{"formula": "amorphous In-Ga-Zn oxide (In:Ga:Zn = 2:2:1)", "case": "O atom (bonded to 1 In, 1 Ga and 1 Zn; 3.71 Å from the defect) at interstitial H (charge -1; as H on metal; nearest metals Zn at 1.6 Å, In at 2.1 Å, Ga at 2.7 Å, In at 2.8 Å and In at 3.3 Å)", "xc": "LAK on r2SCAN geometries", "remark": "such values missed their lab check; a learned potential made the glass; usually not the lowest form at this charge; includes a lasting rearrangement of the glass", "quadrupole coupling C_Q of ¹⁷O [MHz]": 5.82}
{"formula": "a-In-Zn-O (cation ratio In:Zn = 1:3)", "case": "Zn atom (bonded to 4 O; 3.63 Å from the defect) at an O vacancy holding one H (charge +1; as H on metal; the missing O was bonded to 3 In and 1 Zn; nearest metals Zn at 2.0 Å, In at 2.1 Å, In at 2.2 Å, In at 2.7 Å and Zn at 2.8 Å)", "xc": "LAK on r2SCAN geometries", "remark": "such values missed their lab check; a learned potential made the glass", "quadrupole coupling C_Q of ⁶⁷Zn [MHz]": 16.1}
{"formula": "F–Ti pair (neutral atoms, isolated)", "case": "lowest electronic state found, classical scattering by the repulsive part of the potential, by centre-of-mass energy", "xc": "scalar-relativistic PBE0", "remark": "not checked against measurements", "momentum-transfer cross section (at 100 eV) [Å²]": 2.15, "momentum-transfer cross section (at 300 eV) [Å²]": 1.25, "momentum-transfer cross section (at 1000 eV) [Å²]": 0.614, "momentum-transfer cross section (at 3000 eV) [Å²]": 0.255}
{"formula": "amorphous InGaZnO₄ after uptake of one water molecule (molecular, or dissociative to give two OH)", "case": "at a site beside a void where it rests at charge 0 as two hydroxyls, with O bonded to Ga at 1.87 Å, In at 2.23 Å, and O bonded to Zn at 1.99 Å, In at 2.12 Å, Fermi level at the conduction band minimum, against water vapour", "xc": "hybrid DFT (HSE06)", "remark": "a learned potential made the glass; not checked against measurements, and a related check on crystals missed; without dispersion; one site in one model", "formation energy (charge 0) [eV]": -0.73}
{"formula": "barium-I", "case": "r2SCAN structure", "xc": "DFT-PBEsol", "remark": "the structure isn't fully relaxed", "mean Fermi velocity [×10⁵ m/s]": 3.91}
{"formula": "a-WO₃ surface (4.1 OH nm⁻²) representing the native oxide of tungsten", "case": "reaction O-H* + HfI4 → O-HfI3* + HI, 1.46 nm² cell", "xc": "optB88-vdW//r2SCAN+rVV10", "remark": "r2SCAN+rVV10 missed its lab check on barriers; one patch of a glass that a learned potential made", "activation barrier (from the adsorbed state) [eV]": 0.61, "transition-state energy (relative to the separated reactants) [eV]": -0.74}
{"formula": "hydroxylated MgO(111), with 13.1 bridging OH per nm², after adsorbing 2.2 HF per nm²", "case": "0.92 nm² cell", "xc": "r2SCAN+rVV10", "remark": "a rebuilt layer, which a real surface needn't reach", "mean Bader charge before the modification (surface Mg bonded to 1 F of the added atoms) [e]": 1.75, "mean Bader charge after the modification (surface Mg bonded to 1 F of the added atoms) [e]": 1.75, "mean length of the intact back bonds to O before the modification (surface Mg bonded to 1 F of the added atoms) [Å]": 2.067, "mean length of the intact back bonds to O after the modification (surface Mg bonded to 1 F of the added atoms) [Å]": 2.056}
{"formula": "reaction Ti(cyclo[CCHCHCHCH])Cl3* → TiCl3* + cyclo[CCHCHCHCH]* on Si-terminated TiSi(210) (axes b < c < a)", "xc": "harmonic transition-state theory on r2SCAN+rVV10//rev-vdW-DF2", "remark": "the same calculation in rev-vdW-DF2 missed its lab check on barriers", "log10 of the backward rate constant in s⁻¹ (300 °C, per site at unit coverages)": 10.1}